Calculations on the (001) YAsTe surface in Pnma, #62 (slab thickness = 8.0 Å) with DFT (PBEsol) yield a mean nearest-neighbor separation of 2.814 Å, a film thickness measured between the outermost atomic centers of 7.348 Å and a shortest nearest-neighbor distance of 2.595 Å.
With r2SCAN meta-GGA, we obtain for the (11-20) surface of RbLiSnF6 in P312 (8.1 Å film) a mean nearest-neighbor separation of 1.973 Å, a film thickness measured between the outermost atomic centers of 7.621 Å and a shortest nearest-neighbor distance of 1.673 Å.